Calculated properties

Formula, Space group, Functional, Remark, "E_mix (ref. HfGeSi2O8 and HfGeTi2O8, both I-4m2) [meV/atom]"
HfGeTiSiO8, I-4m2, PBE0, doubtful: it includes the strain energy of another functional's geometry, 88.40